Simulation summary

Within r²SCAN, monoclinic Na4P2S6 in C2/m is found to have a Na root mean square displacement (1D RMSD) at 0 K of 0.075 angstrom, a P root mean square displacement (1D RMSD) at 0 K of 0.048 angstrom and a S root mean square displacement (1D RMSD) at 0 K of 0.059 angstrom.